## amorphous AlO0.6N0.6/monolayer MoS2 heterojunction
dielectric-dependent PBE0 results
remark: a learned potential made the glass; this method failed its lab check
calculated band-gap energy of the gate insulator: 4.697 eV

## AgMg(110)/Mo2N(001) stack
r²SCAN+rVV10 results
remark: this method failed its lab check
work of interfacial separation per unit area: 2.20 J/m^2
work of adhesion (capped at twice the metal surface energy): 2.18 J/m^2
equilibrium contact angle: 0 °

## orthorhombic BaPdS2(010)/tetragonal ZnF2(101) interface
r²SCAN+rVV10 results
interface separation energy: 0.62 J/m^2
minimum atom–atom distance between film and substrate: 2.41 Å
interface dipole barrier: -1.75 eV

## V3Si in contact with 6H-SiC(000-1)
r²SCAN with HSE06 band edges results
remark: this method failed its lab check
n-SBH: 0.86 eV
p-SBH: 2.05 eV

## Mg in place of Ga at the interface of Pd(001) on GaN(0001), 1.42×10¹⁴ per cm²
DFT (r2SCAN) results
remark: the cell has a built-in field; a lone dopant may differ; an idealized interface; this method failed its lab check on Si and Ge
n-type Schottky barrier height: 1.48 eV
p-type SBH: 0.87 eV

## hexagonal Si3N4(0001)/monolayer GaSe interface
r²SCAN+rVV10 results
remark: an idealized interface; this method failed its lab check
clamped-ion inverse interface capacitance: 1.9 m²/F
excess equivalent oxide thickness Δteq at fixed ionic positions: 0.6 Å

## NaCl-type NdN(100)/hexagonal Li3As(0001) interface
r²SCAN+rVV10 results
interface separation energy: 1.26 J/m^2
minimum atom–atom distance between film and substrate: 1.93 Å
interface dipole barrier: 0.21 eV

## cubic Si(110) on top of cubic Sc2O3(110)
r²SCAN+rVV10 with HSE06 band edges results
VBO (Si − Sc2O3): 3.55 eV
CBO (Si − Sc2O3): -1.02 eV

## zircon-type HfSiO4(110)/cubic NbN(100) interface
r²SCAN+rVV10 results
remark: an idealized interface; this method failed its lab check
inverse interface capacitance with both electronic and lattice screening: -0.4 m²/F
additional equivalent oxide thickness (EOT) including ionic relaxation: -0.1 Å

## cubic ZnSe(110) on top of tetragonal AlInAs2(100) [zincblende (110)]
r²SCAN+rVV10 results
remark: not checked against measurements
VBO (ZnSe − AlInAs2): -0.78 eV
CBO (ZnSe − AlInAs2): -0.14 eV

## TiC in contact with SiGe(110)
r²SCAN with HSE06 band edges results
remark: this method failed its lab check
n-SBH: 0.64 eV
p-SBH: 0.40 eV

## B2 SmRh(110)/cubic ZnTe(110) interface
r²SCAN+rVV10 results
minimum atom–atom distance between film and substrate: 2.44 Å
interface dipole barrier: -0.72 eV

## cubic SiGe(110) on top of tetragonal ThOSe(001)
r²SCAN+rVV10 with HSE06 band edges results
VBO (SiGe − ThOSe): 1.49 eV
CBO (SiGe − ThOSe): 1.19 eV

## crystalline Rh3Mo deposited on amorphous Al2O3
r²SCAN with HSE06 band edges results
remark: a learned potential made the glass; doubtful
p-SBH: 3.635 eV

## cubic ScNiSb(110)/hexagonal ScAl3C3(0001) interface
r²SCAN+rVV10 results
interface separation energy: 2.04 J/m^2
minimum atom–atom distance between film and substrate: 2.34 Å
interface dipole barrier: 2.40 eV

## CoGa3 on β-Ga2O3(100)
DFT (r2SCAN) results
specific interfacial energy: 1.43 J/m^2

## tetragonal TaO2(100)/chalcopyrite AgAlTe2(101) interface
r²SCAN+rVV10 results
remark: this method failed a lab check: work of separation
interface separation energy: 0.58 J/m^2

## Cr3Ge on GaSb(110)
r²SCAN with HSE06 band edges results
remark: this method failed its lab check
n-SBH: 0.38 eV
p-SBH: 0.16 eV

## monolayer BiOBr on Ti3C2Cl2
r²SCAN+rVV10 with HSE06 band edges results
remark: this method failed a lab check: a barrier's change between two contacts, against spectra
p-SBH: 3.229 eV

## Fd-3m ScNi2(100) on I4/mmm Ba2ZrO4(001)
r²SCAN+rVV10 results
remark: this method failed a lab check: work of separation
interface separation energy: 1.57 J/m^2

## Pm-3n V3Ge(110) on F-43m LiZnN(110)
r²SCAN+rVV10 with HSE06 band edges results
remark: this method failed a lab check: a barrier's change between two metals on one substrate
n-SBH: 0.72 eV
p-SBH: 1.17 eV

## cubic AlAs(110) on top of tetragonal CuAlSe2(110)
r²SCAN+rVV10 results
VBO (AlAs − CuAlSe2): -0.18 eV

## crystalline RhW deposited on amorphous ZrO2, with 4.5 interfacial O atoms per nm²
DFT (r2SCAN) results
remark: a learned potential made the glass
electrode work function (WF) after interface cleavage: 5.657 eV
unrelaxed W_sep: 3.111 J/m^2

## hexagonal WC(10-10)/trigonal Pr2O3(0001) interface
r²SCAN+rVV10 results
minimum atom–atom distance between film and substrate: 1.39 Å
interface dipole barrier: 0.86 eV

## Ti5Si3 in contact with In2AsP(110)
DFT (r2SCAN) results
specific interfacial energy: 0.30 J/m^2

## hexagonal perovskite Ba5Ta4O15(0001)/tetragonal MnF2(101) interface
r²SCAN+rVV10 results
interface separation energy: 0.51 J/m^2
minimum atom–atom distance between film and substrate: 2.76 Å
interface dipole barrier: -0.55 eV

## crystalline HfW on amorphous ZrO2
DFT (r2SCAN) results
remark: a learned potential made the glass
electrode work function (WF) after interface cleavage: 3.720 eV
unrelaxed W_sep: 3.952 J/m^2

## α-Al(111)/monoclinic SrBi2O4(100) interface
r²SCAN+rVV10 results
minimum atom–atom distance between film and substrate: 1.84 Å
interface dipole barrier: 1.41 eV

## ScGa on 3C-SiC(110)
r²SCAN with HSE06 band edges results
remark: this method failed its lab check
n-SBH: 0.32 eV
p-SBH: 1.90 eV

## tetragonal TiSb2(110)/rhombohedral InF3(11-20) interface
r²SCAN+rVV10 results
minimum atom–atom distance between film and substrate: 1.95 Å
interface dipole barrier: -1.10 eV

## crystalline ScTa deposited on amorphous Al2O3, with 2 interfacial O atoms per nm²
DFT (r2SCAN) results
remark: a learned potential made the glass
electrode work function (WF) after interface cleavage: 3.182 eV
unrelaxed W_sep: 3.761 J/m^2

## AlxGa1−xSb (x = 0.875)/AlxGa1−xSb (x = 0.6875) interface (substrate: InAs(110))
HSE06 with spin–orbit coupling results
CBO (Al0.6875Ga0.3125Sb − Al0.875Ga0.125Sb): 0.033 eV
VBO (Al0.875Ga0.125Sb − Al0.6875Ga0.3125Sb): -0.080 eV
calculated bandgap of Al0.875Ga0.125Sb: 1.320 eV
calculated bandgap of Al0.6875Ga0.3125Sb: 1.273 eV